Simulation summary

Formula	Symmetry	Case	Functional	Remark	Result
Ca2ZnGe2O7	P-421m	electrons	HSE06 with spin–orbit coupling	-	Seebeck coefficient at 900 K (doping 1e+18 per cm³) -525 μV/K; Seebeck coefficient at 900 K (doping 1e+19 per cm³) -329 μV/K; Seebeck coefficient at 900 K (doping 1e+20 per cm³) -149 μV/K
Bi2O2(TeO3)	Aem2	electrons	r2SCAN with spin–orbit coupling	-	Seebeck coefficient at 900 K (doping 1e+18 per cm³) -611 μV/K; Seebeck coefficient at 900 K (doping 1e+19 per cm³) -413 μV/K; Seebeck coefficient at 900 K (doping 1e+20 per cm³) -216 μV/K; Seebeck coefficient at 900 K (doping 1e+21 per cm³) -33 μV/K
barium zirconium titanium oxide Ba3Zr2TiO9	P-3m1, #164	free holes	r2SCAN with spin–orbit coupling	-	Seebeck coefficient at 900 K (doping 1e+18 per cm³) 848 μV/K; Seebeck coefficient at 900 K (doping 1e+19 per cm³) 650 μV/K; Seebeck coefficient at 900 K (doping 1e+20 per cm³) 451 μV/K; Seebeck coefficient at 900 K (doping 1e+21 per cm³) 254 μV/K
zinc aluminum telluride Zn3Al2Te6	R3, #146	free holes	r2SCAN with spin–orbit coupling	-	Seebeck coefficient at 900 K (doping 1e+18 per cm³) 654 μV/K; Seebeck coefficient at 900 K (doping 1e+19 per cm³) 456 μV/K; Seebeck coefficient at 900 K (doping 1e+20 per cm³) 261 μV/K; Seebeck coefficient at 900 K (doping 1e+21 per cm³) 93 μV/K
niobium ruthenium boride Nb3Ru5B2	P4/mbm, #127	conduction electrons	r2SCAN with spin–orbit coupling	The undoped crystal's own electrons and holes change the coefficient by 10 μV/K or more up to 10²¹ per cm³ at 300 K, up to 10²¹ at 600 K and up to 10²¹ at 900 K, and the second set's often at heavier doping and lower temperature too. Those values, of which some even have their sign reversed, hang on the overlap, and on giving electrons and holes the same relaxation time. r2SCAN can close a real gap	Seebeck coefficient at 900 K (doping 1e+18 per cm³) 5 μV/K; Seebeck coefficient at 900 K (doping 1e+19 per cm³) 5 μV/K; Seebeck coefficient at 900 K (doping 1e+20 per cm³) 4 μV/K; Seebeck coefficient at 900 K (doping 1e+21 per cm³) -1 μV/K
barium scandium oxide Ba3Sc4O9	R-3m, #166	free holes	HSE06 with spin–orbit coupling	-	Seebeck coefficient at 900 K (doping 1e+18 per cm³) 765 μV/K; Seebeck coefficient at 900 K (doping 1e+19 per cm³) 567 μV/K; Seebeck coefficient at 900 K (doping 1e+20 per cm³) 373 μV/K; Seebeck coefficient at 900 K (doping 1e+21 per cm³) 206 μV/K
SrSeO3	P21/m	holes	r2SCAN with spin–orbit coupling	-	Seebeck coefficient at 900 K (doping 1e+18 per cm³) 792 μV/K; Seebeck coefficient at 900 K (doping 1e+19 per cm³) 593 μV/K; Seebeck coefficient at 900 K (doping 1e+20 per cm³) 395 μV/K; Seebeck coefficient at 900 K (doping 1e+21 per cm³) 200 μV/K
CuInZrSeS2	Cmcm, #63	free holes	r2SCAN with spin–orbit coupling	The undoped crystal's own electrons and holes change the coefficient by 10 μV/K or more up to 10¹⁸ per cm³ at 600 K and up to 10¹⁹ at 900 K, and the second set's often at heavier doping and lower temperature too. Those values hang on the gap, and on giving electrons and holes the same relaxation time. r2SCAN usually makes a gap too narrow. HSE06 gives these bands a gap of 1.06 eV	Seebeck coefficient at 900 K (doping 1e+18 per cm³) 1 μV/K; Seebeck coefficient at 900 K (doping 1e+19 per cm³) 279 μV/K; Seebeck coefficient at 900 K (doping 1e+20 per cm³) 300 μV/K; Seebeck coefficient at 900 K (doping 1e+21 per cm³) 122 μV/K
GaNbO4	I-4	holes	r2SCAN with spin–orbit coupling	The holes are so heavy that they may hop rather than move in bands, which the calculation assumes	Seebeck coefficient at 900 K (doping 1e+18 per cm³) 905 μV/K; Seebeck coefficient at 900 K (doping 1e+19 per cm³) 707 μV/K; Seebeck coefficient at 900 K (doping 1e+20 per cm³) 508 μV/K; Seebeck coefficient at 900 K (doping 1e+21 per cm³) 309 μV/K
C12H6N4O2Zn	Pc, #7	conduction electrons	HSE06 with spin–orbit coupling	-	Seebeck coefficient at 900 K (doping 1e+18 per cm³) -750 μV/K; Seebeck coefficient at 900 K (doping 1e+19 per cm³) -552 μV/K; Seebeck coefficient at 900 K (doping 1e+20 per cm³) -352 μV/K; Seebeck coefficient at 900 K (doping 1e+21 per cm³) -146 μV/K
titanium niobium oxide	Cm, #8	conduction electrons	r2SCAN with spin–orbit coupling	-	Seebeck coefficient at 900 K (doping 1e+18 per cm³) -660 μV/K; Seebeck coefficient at 900 K (doping 1e+19 per cm³) -462 μV/K; Seebeck coefficient at 900 K (doping 1e+20 per cm³) -265 μV/K; Seebeck coefficient at 900 K (doping 1e+21 per cm³) -94 μV/K
BiGa2BO6	C2/c, #15	free holes	r2SCAN with spin–orbit coupling	-	Seebeck coefficient at 900 K (doping 1e+18 per cm³) 771 μV/K; Seebeck coefficient at 900 K (doping 1e+19 per cm³) 573 μV/K; Seebeck coefficient at 900 K (doping 1e+20 per cm³) 375 μV/K; Seebeck coefficient at 900 K (doping 1e+21 per cm³) 178 μV/K
CaAl2As2O7	R32, #155	conduction electrons	HSE06 with spin–orbit coupling	-	Seebeck coefficient at 900 K (doping 1e+18 per cm³) -734 μV/K; Seebeck coefficient at 900 K (doping 1e+19 per cm³) -535 μV/K; Seebeck coefficient at 900 K (doping 1e+20 per cm³) -337 μV/K; Seebeck coefficient at 900 K (doping 1e+21 per cm³) -138 μV/K
strontium calcium telluride SrCaTe2	R-3m, #166	free holes	r2SCAN with spin–orbit coupling	-	Seebeck coefficient at 900 K (doping 1e+18 per cm³) 606 μV/K; Seebeck coefficient at 900 K (doping 1e+19 per cm³) 408 μV/K; Seebeck coefficient at 900 K (doping 1e+20 per cm³) 219 μV/K; Seebeck coefficient at 900 K (doping 1e+21 per cm³) 77 μV/K
CuAu-ordered CuInS2	P-4m2	electrons	r2SCAN with spin–orbit coupling	The undoped crystal's own electrons and holes change the coefficient by 10 μV/K or more up to 10¹⁸ per cm³ at 600 K and up to 10¹⁹ at 900 K, and the second set's often at heavier doping and lower temperature too. Those values hang on the gap, and on giving electrons and holes the same relaxation time. r2SCAN usually makes a gap too narrow. HSE06 gives these bands a gap of 1.12 eV	Seebeck coefficient at 900 K (doping 1e+18 per cm³) -127 μV/K; Seebeck coefficient at 900 K (doping 1e+19 per cm³) -150 μV/K; Seebeck coefficient at 900 K (doping 1e+20 per cm³) -79 μV/K
alphaII-vanadyl phosphate	-	conduction electrons	r2SCAN with spin–orbit coupling	-	Seebeck coefficient at 900 K (doping 1e+18 per cm³) -827 μV/K; Seebeck coefficient at 900 K (doping 1e+19 per cm³) -629 μV/K; Seebeck coefficient at 900 K (doping 1e+20 per cm³) -430 μV/K; Seebeck coefficient at 900 K (doping 1e+21 per cm³) -233 μV/K
C16H20FeN14S2	P-1, #2	free holes	HSE06 with spin–orbit coupling	The holes are so heavy that they may hop rather than move in bands, which the calculation assumes	Seebeck coefficient at 900 K (doping 1e+18 per cm³) 771 μV/K; Seebeck coefficient at 900 K (doping 1e+19 per cm³) 572 μV/K; Seebeck coefficient at 900 K (doping 1e+20 per cm³) 373 μV/K; Seebeck coefficient at 900 K (doping 1e+21 per cm³) 168 μV/K
BaAg2GeSeS3	P1, #1	conduction electrons	HSE06 with spin–orbit coupling	-	Seebeck coefficient at 900 K (doping 1e+18 per cm³) -551 μV/K; Seebeck coefficient at 900 K (doping 1e+19 per cm³) -356 μV/K; Seebeck coefficient at 900 K (doping 1e+20 per cm³) -181 μV/K; Seebeck coefficient at 900 K (doping 1e+21 per cm³) -72 μV/K
sodium strontium phosphide NaSrP	P-62m, #189	conduction electrons	r2SCAN with spin–orbit coupling	-	Seebeck coefficient at 900 K (doping 1e+18 per cm³) -565 μV/K; Seebeck coefficient at 900 K (doping 1e+19 per cm³) -369 μV/K; Seebeck coefficient at 900 K (doping 1e+20 per cm³) -190 μV/K; Seebeck coefficient at 900 K (doping 1e+21 per cm³) -80 μV/K
thallium mercury chloride TlHg5Cl11	C2/m, #12	free holes	HSE06 with spin–orbit coupling	-	Seebeck coefficient at 900 K (doping 1e+18 per cm³) 692 μV/K; Seebeck coefficient at 900 K (doping 1e+19 per cm³) 494 μV/K; Seebeck coefficient at 900 K (doping 1e+20 per cm³) 294 μV/K; Seebeck coefficient at 900 K (doping 1e+21 per cm³) 91 μV/K
half-Heusler titanium cobalt antimonide	-	free holes	HSE06 with spin–orbit coupling	-	Seebeck coefficient at 900 K (doping 1e+18 per cm³) 792 μV/K; Seebeck coefficient at 900 K (doping 1e+19 per cm³) 610 μV/K; Seebeck coefficient at 900 K (doping 1e+20 per cm³) 413 μV/K; Seebeck coefficient at 900 K (doping 1e+21 per cm³) 228 μV/K
lithium magnesium silicide Li2MgSi	P-43m, #215	free holes	HSE06 with spin–orbit coupling	-	Seebeck coefficient at 900 K (doping 1e+18 per cm³) 124 μV/K; Seebeck coefficient at 900 K (doping 1e+19 per cm³) 262 μV/K; Seebeck coefficient at 900 K (doping 1e+20 per cm³) 298 μV/K; Seebeck coefficient at 900 K (doping 1e+21 per cm³) 121 μV/K
Cu2InAlSe3S	P1, #1	free holes	r2SCAN with spin–orbit coupling	The undoped crystal's own electrons and holes change the coefficient by 10 μV/K or more up to 10¹⁹ per cm³ at 900 K, and the second set's often at heavier doping and lower temperature too. Those values hang on the gap, and on giving electrons and holes the same relaxation time. r2SCAN usually makes a gap too narrow. HSE06 gives these bands a gap of 1.55 eV	Seebeck coefficient at 900 K (doping 1e+18 per cm³) 80 μV/K; Seebeck coefficient at 900 K (doping 1e+19 per cm³) 556 μV/K; Seebeck coefficient at 900 K (doping 1e+20 per cm³) 378 μV/K; Seebeck coefficient at 900 K (doping 1e+21 per cm³) 193 μV/K
NiN2Se2	C2/m, #12	conduction electrons	r2SCAN with spin–orbit coupling	The undoped crystal's own electrons and holes change the coefficient by 10 μV/K or more up to 10²⁰ per cm³ at 300 K, up to 10²¹ at 600 K and up to 10²¹ at 900 K, and the second set's often at heavier doping and lower temperature too. Those values hang on the gap, and on giving electrons and holes the same relaxation time. r2SCAN usually makes a gap too narrow. HSE06 gives these bands a gap of 0.30 eV	Seebeck coefficient at 900 K (doping 1e+18 per cm³) -83 μV/K; Seebeck coefficient at 900 K (doping 1e+19 per cm³) -86 μV/K; Seebeck coefficient at 900 K (doping 1e+20 per cm³) -112 μV/K; Seebeck coefficient at 900 K (doping 1e+21 per cm³) -174 μV/K
CsAgBr2	Cmcm	electrons	HSE06 with spin–orbit coupling	-	Seebeck coefficient at 900 K (doping 1e+18 per cm³) -491 μV/K; Seebeck coefficient at 900 K (doping 1e+19 per cm³) -296 μV/K; Seebeck coefficient at 900 K (doping 1e+20 per cm³) -123 μV/K
CsSnSe3	P-1	electrons	HSE06 with spin–orbit coupling	-	Seebeck coefficient at 900 K (doping 1e+18 per cm³) -629 μV/K; Seebeck coefficient at 900 K (doping 1e+19 per cm³) -431 μV/K; Seebeck coefficient at 900 K (doping 1e+20 per cm³) -243 μV/K; Seebeck coefficient at 900 K (doping 1e+21 per cm³) -95 μV/K
Y2GeNbN5	Cmc2_1, #36	free holes	HSE06 with spin–orbit coupling	-	Seebeck coefficient at 900 K (doping 1e+18 per cm³) 629 μV/K; Seebeck coefficient at 900 K (doping 1e+19 per cm³) 459 μV/K; Seebeck coefficient at 900 K (doping 1e+20 per cm³) 269 μV/K; Seebeck coefficient at 900 K (doping 1e+21 per cm³) 119 μV/K
C6H18O8P2Zn	C2/c, #15	free holes	r2SCAN with spin–orbit coupling	-	Seebeck coefficient at 900 K (doping 1e+18 per cm³) 772 μV/K; Seebeck coefficient at 900 K (doping 1e+19 per cm³) 574 μV/K; Seebeck coefficient at 900 K (doping 1e+20 per cm³) 375 μV/K; Seebeck coefficient at 900 K (doping 1e+21 per cm³) 173 μV/K
C14H6AgN7O3	Cm, #8	conduction electrons	r2SCAN with spin–orbit coupling	The undoped crystal's own electrons and holes change the coefficient by 10 μV/K or more up to 10¹⁸ per cm³ at 900 K, and the second set's often at heavier doping and lower temperature too. Those values hang on the gap, and on giving electrons and holes the same relaxation time. r2SCAN usually makes a gap too narrow. HSE06 gives these bands a gap of 2.79 eV	Seebeck coefficient at 900 K (doping 1e+18 per cm³) -765 μV/K; Seebeck coefficient at 900 K (doping 1e+19 per cm³) -582 μV/K; Seebeck coefficient at 900 K (doping 1e+20 per cm³) -384 μV/K; Seebeck coefficient at 900 K (doping 1e+21 per cm³) -180 μV/K
zinc tungsten nitride ZnWN2	P6_3/mmc, #194	conduction electrons	HSE06 with spin–orbit coupling	-	Seebeck coefficient at 900 K (doping 1e+18 per cm³) -601 μV/K; Seebeck coefficient at 900 K (doping 1e+19 per cm³) -497 μV/K; Seebeck coefficient at 900 K (doping 1e+20 per cm³) -302 μV/K; Seebeck coefficient at 900 K (doping 1e+21 per cm³) -128 μV/K
marcasite-type osmium ditelluride	-	conduction electrons	r2SCAN with spin–orbit coupling	The undoped crystal's own electrons and holes change the coefficient by 10 μV/K or more up to 10¹⁹ per cm³ at 900 K, and the second set's often at heavier doping and lower temperature too. Those values hang on the gap, and on giving electrons and holes the same relaxation time. r2SCAN usually makes a gap too narrow. HSE06 gives these bands a gap of 1.07 eV	Seebeck coefficient at 900 K (doping 1e+18 per cm³) -253 μV/K; Seebeck coefficient at 900 K (doping 1e+19 per cm³) -424 μV/K; Seebeck coefficient at 900 K (doping 1e+20 per cm³) -260 μV/K; Seebeck coefficient at 900 K (doping 1e+21 per cm³) -146 μV/K
Wadsley–Roth Nb9VO25	-	free holes	r2SCAN with spin–orbit coupling	The holes are so heavy that they may hop rather than move in bands, which the calculation assumes	Seebeck coefficient at 900 K (doping 1e+18 per cm³) 792 μV/K; Seebeck coefficient at 900 K (doping 1e+19 per cm³) 593 μV/K; Seebeck coefficient at 900 K (doping 1e+20 per cm³) 395 μV/K; Seebeck coefficient at 900 K (doping 1e+21 per cm³) 203 μV/K